1. CdTeMoO6 in P-421m, #113: HSE06@PBE calculated minimum vertical band gap 4.660 eV [expt.: band gap 3.59 eV (tetragonal)]